First-principles data

Within HISS, H interstitial in amorphous In-Ga-Zn-O (In:Ga:Zn = 2:1:3) (162-atom supercell, sample 6) (remark: a learned potential made the glass; not checked against measurements) is found to have a (+1/-1) CTL below the CBM (minimum-energy site for each charge, hydridic H only at -1) of -0.85 eV and a CTL (+1/-1) depth from the CBM, most stable site at each charge of -0.72 eV.